According to r2SCAN+rVV10, Sr4SbNTe in Cmcm (at 300 K) has a median mean free path of heat carriers of 24 nm, a median heat-carrier speed of 2.1 km/s and a median heat-carrier lifetime of 9.7 ps.